Simulation summary

PBEsol gives an aluminum-site vacancy complexed with a substitutional scandium impurity at the aluminum site in aluminum nitride (AlN) (in the most stable geometry along its diffusion pathway) (remark: a rival form or path lies close; not checked against measurements) a lowest principal value of the elastic dipole (positive if it expands the crystal) (charge -3, Fermi level at the valence band top) of -16.2 eV, a middle principal value of the elastic dipole (positive if it expands the crystal) (charge -3, Fermi level at the valence band top) of 30.5 eV and a highest principal value of the elastic dipole (positive if it expands the crystal) (charge -3, Fermi level at the valence band top) of 33.0 eV.
HSE06 gives a substitutional silicon impurity at the hafnium site complexed with a substitutional nitrogen impurity at the oxygen site in ferroelectric orthorhombic hafnia (most stable configuration of each charge state) (remark: not checked against measurements) a lowest principal value of the elastic dipole (positive if it expands the crystal) (charge +1, Fermi level at the valence band top) of -6.7 eV, a middle principal value of the elastic dipole (positive if it expands the crystal) (charge +1, Fermi level at the valence band top) of 2.2 eV and a highest principal value of the elastic dipole (positive if it expands the crystal) (charge +1, Fermi level at the valence band top) of 13.0 eV.
r2SCAN gives Co on Si's site in 4H-SiC (P63mc) (in its lowest form at each charge) (remark: not checked against measurements) a lowest principal value of the elastic dipole (positive if it expands the crystal) (charge -2, Fermi level at the valence band top) of 3.5 eV, a middle principal value of the elastic dipole (positive if it expands the crystal) (charge -2, Fermi level at the valence band top) of 3.5 eV and a highest principal value of the elastic dipole (positive if it expands the crystal) (charge -2, Fermi level at the valence band top) of 12.2 eV.
HSEsol predicts that a substitutional lithium impurity at the zinc site in IGZO (InGaZnO₄) (P2/m) (ordered cation arrangement, most stable geometry at each charge q) (remark: not checked against measurements) has a lowest principal value of the elastic dipole (positive if it expands the crystal) (charge -1, Fermi level at the valence band top) of -6.6 eV, a middle principal value of the elastic dipole (positive if it expands the crystal) (charge -1, Fermi level at the valence band top) of -2.0 eV and a highest principal value of the elastic dipole (positive if it expands the crystal) (charge -1, Fermi level at the valence band top) of -0.8 eV.
HSE06 predicts that N on O's site next to a vacancy of O in theta-Al2O3 (C2/m) (in its lowest form at each charge) (remark: not checked against measurements) has a lowest principal value of the elastic dipole (positive if it expands the crystal) (charge -1, Fermi level at the valence band top) of -2.2 eV, a middle principal value of the elastic dipole (positive if it expands the crystal) (charge -1, Fermi level at the valence band top) of 1.9 eV and a highest principal value of the elastic dipole (positive if it expands the crystal) (charge -1, Fermi level at the valence band top) of 5.2 eV.
DD-r2SCAN gives interstitial C in β-Ga2O3 (C2/m) (in its lowest form at each charge) (remark: not checked against measurements) a lowest principal value of the elastic dipole (positive if it expands the crystal) (charge +4, Fermi level at the valence band top) of 7.8 eV, a middle principal value of the elastic dipole (positive if it expands the crystal) (charge +4, Fermi level at the valence band top) of 19.4 eV and a highest principal value of the elastic dipole (positive if it expands the crystal) (charge +4, Fermi level at the valence band top) of 28.1 eV.
DD-r2SCAN gives a substitutional zirconium impurity at the scandium site in cubic scandia (Ia3̄) (most stable configuration of each charge state) (remark: not checked against measurements) a lowest principal value of the elastic dipole (positive if it expands the crystal) (charge +1, Fermi level at the valence band top) of 1.8 eV, a middle principal value of the elastic dipole (positive if it expands the crystal) (charge +1, Fermi level at the valence band top) of 2.2 eV and a highest principal value of the elastic dipole (positive if it expands the crystal) (charge +1, Fermi level at the valence band top) of 2.4 eV.
r2SCAN gives Si on N's site next to a vacancy of N in β-Si3N4 (P63/m) (in its lowest form at each charge) (remark: the supercell may bias an open shell's anisotropy; not checked against measurements) a lowest principal value of the elastic dipole (positive if it expands the crystal) (charge +1, Fermi level at the valence band top) of 5.1 eV, a middle principal value of the elastic dipole (positive if it expands the crystal) (charge +1, Fermi level at the valence band top) of 18.3 eV and a highest principal value of the elastic dipole (positive if it expands the crystal) (charge +1, Fermi level at the valence band top) of 25.6 eV.
DD-r2SCAN predicts that Ge on Si's site next to N on Si's site in diamond cubic Si (Fd-3m) (in its lowest form at each charge) has a lowest principal value of the elastic dipole (positive if it expands the crystal) (charge 0) of -16.0 eV, a middle principal value of the elastic dipole (positive if it expands the crystal) (charge 0) of -16.0 eV and a highest principal value of the elastic dipole (positive if it expands the crystal) (charge 0) of 0.2 eV.
HSE06 gives a substitutional titanium impurity at the zirconium site in monoclinic zirconium dioxide (P2₁/c) (most stable configuration of each charge state) (remark: not checked against measurements) a lowest principal value of the elastic dipole (positive if it expands the crystal) (charge 0) of -10.1 eV, a middle principal value of the elastic dipole (positive if it expands the crystal) (charge 0) of -6.9 eV and a highest principal value of the elastic dipole (positive if it expands the crystal) (charge 0) of -5.3 eV.
DD-r2SCAN gives Y on C's site in C (Fd-3m) (in its lowest form at each charge) a lowest principal value of the elastic dipole (positive if it expands the crystal) (charge 0) of 35.0 eV, a middle principal value of the elastic dipole (positive if it expands the crystal) (charge 0) of 48.5 eV and a highest principal value of the elastic dipole (positive if it expands the crystal) (charge 0) of 66.8 eV.
r2SCAN gives the silver interstitial in α-quartz silicon dioxide (most stable configuration of each charge state) (remark: not checked against measurements) a lowest principal value of the elastic dipole (positive if it expands the crystal) (charge +1, Fermi level at the valence band top) of 2.1 eV, a middle principal value of the elastic dipole (positive if it expands the crystal) (charge +1, Fermi level at the valence band top) of 2.8 eV and a highest principal value of the elastic dipole (positive if it expands the crystal) (charge +1, Fermi level at the valence band top) of 8.1 eV.
DD-r2SCAN gives a substitutional copper impurity at the yttrium site in bixbyite yttria (most stable configuration of each charge state) (remark: the supercell may bias an open shell's anisotropy; not checked against measurements) a lowest principal value of the elastic dipole (positive if it expands the crystal) (charge 0) of -14.7 eV, a middle principal value of the elastic dipole (positive if it expands the crystal) (charge 0) of -14.7 eV and a highest principal value of the elastic dipole (positive if it expands the crystal) (charge 0) of -10.8 eV.
HSE06 predicts that a substitutional phosphorus impurity at the oxygen site in bixbyite indium(III) oxide (most stable configuration of each charge state) (remark: not checked against measurements) has a lowest principal value of the elastic dipole (positive if it expands the crystal) (charge +1, Fermi level at the valence band top) of 8.7 eV, a middle principal value of the elastic dipole (positive if it expands the crystal) (charge +1, Fermi level at the valence band top) of 15.1 eV and a highest principal value of the elastic dipole (positive if it expands the crystal) (charge +1, Fermi level at the valence band top) of 28.0 eV.
r2SCAN predicts that a substitutional vanadium impurity at the lanthanum site in A-lanthana (most stable configuration of each charge state) (remark: not checked against measurements) has a lowest principal value of the elastic dipole (positive if it expands the crystal) (charge +2, Fermi level at the valence band top) of -5.6 eV, a middle principal value of the elastic dipole (positive if it expands the crystal) (charge +2, Fermi level at the valence band top) of -5.6 eV and a highest principal value of the elastic dipole (positive if it expands the crystal) (charge +2, Fermi level at the valence band top) of 9.0 eV.
HSE06 gives a substitutional aluminum impurity at the silicon site in sinoite (disilicon dinitride oxide) (most stable configuration of each charge state) (remark: the supercell may bias an open shell's anisotropy; not checked against measurements) a lowest principal value of the elastic dipole (positive if it expands the crystal) (charge +1, Fermi level at the valence band top) of 2.5 eV, a middle principal value of the elastic dipole (positive if it expands the crystal) (charge +1, Fermi level at the valence band top) of 3.8 eV and a highest principal value of the elastic dipole (positive if it expands the crystal) (charge +1, Fermi level at the valence band top) of 7.3 eV.
r2SCAN predicts that an oxygen-site vacancy complexed with an oxygen-site vacancy in rutile germania (most stable configuration of each charge state) (remark: the supercell may bias an open shell's anisotropy; not checked against measurements) has a lowest principal value of the elastic dipole (positive if it expands the crystal) (charge +1, Fermi level at the valence band top) of -5.0 eV, a middle principal value of the elastic dipole (positive if it expands the crystal) (charge +1, Fermi level at the valence band top) of 10.5 eV and a highest principal value of the elastic dipole (positive if it expands the crystal) (charge +1, Fermi level at the valence band top) of 12.4 eV.
PBEsol predicts that an arsenic-site vacancy complexed with a substitutional phosphorus impurity at the arsenic site in gallium(III) arsenide (GaAs) (in the most stable geometry along its diffusion pathway) (remark: a rival form or path lies close; the same calculation in r2SCAN missed its lab check) has a lowest principal value of the elastic dipole (positive if it expands the crystal) (charge +1, Fermi level at the valence band top) of -11.8 eV, a middle principal value of the elastic dipole (positive if it expands the crystal) (charge +1, Fermi level at the valence band top) of -5.1 eV and a highest principal value of the elastic dipole (positive if it expands the crystal) (charge +1, Fermi level at the valence band top) of -2.6 eV.
r2SCAN gives interstitial Mg in wurtzite GaN (P63mc) (in the lowest form on its migration path) (remark: a rival form or path lies close; not checked against measurements) a lowest principal value of the elastic dipole (positive if it expands the crystal) (charge +2, Fermi level at the valence band top) of 7.6 eV, a middle principal value of the elastic dipole (positive if it expands the crystal) (charge +2, Fermi level at the valence band top) of 17.4 eV and a highest principal value of the elastic dipole (positive if it expands the crystal) (charge +2, Fermi level at the valence band top) of 17.4 eV.